Calculated properties

CaLa4Zn5 (space group P4/mmm, No. 123)
functional: r²SCAN
optical dielectric constant (real part, 633 nm): -5.8
dielectric loss factor ε″ at 633 nm wavelength: 20

Ba8Au2In3 (space group Cmmm)
functional: r²SCAN
reflectance at 450 nm: 49 %
reflectance at 550 nm: 52 %
reflectance at 633 nm: 53 %
reflectance at 650 nm: 53 %

Ti3TaSe8 (space group R-3m, No. 166)
functional: r2SCAN+rVV10
unscreened Drude ħω_p: 2.78 eV
minimum unscreened plasma energy over polarizations: 1.10 eV
lowest volume plasmon energy Ep: 19.79 eV
quasi-static Q_LSPR (−ε1/ε2) at 633 nm: 0.03
solar absorptance αs (opaque): 60 %
visible light transmission (VLT) through a 10 nm film: 61 %

Sm3Ga (space group Pm-3m, No. 221)
functional: r²SCAN
modulus of rigidity (G): 27.8 GPa
E: 70.2 GPa
Poisson's ratio σ: 0.26
mass density: 7.92 g/cm^3
bulk modulus of elasticity: 49.3 GPa
universal elastic anisotropy index: 0.09